Simulation summary

Within PET-OMat-S (machine-learned potential), AlZn₂Y₄Mg in R3̄m is found to have a bulk modulus of 51 GPa.
MgZnSiO4 in Imma was studied in rigid-ion Morse (force field), where its bulk modulus equals 176 GPa.